First-principles data

ZrFePd4 (F-43m); LAK; D(E) averaged from about 0.4 eV below to about 0.4 eV above EF: 0.886 states/eV per atom; spin polarisation near the Fermi level: -59.70 %; maximum local spin moment: 3.411 Bohr magnetons
AuCu4Sn (F-43m), indium incorporated on the tin sublattice (In_{Sn}), on 1 of 4 sublattice sites; DFT (PBEsol); D(E) averaged from about 0.4 eV below to about 0.4 eV above EF: 0.369 states/eV per atom